Calculated properties

formula; symmetry; case; method; result
Zn2C; Fm-3m, cubic; -; HSE06; energy of formation 0.66 eV/atom
Ta2NiRh; P2/m, monoclinic; superlattice, 4/4 stacking; LDA; density of states within about 0.4 eV of the Fermi level 0.955 states/eV per atom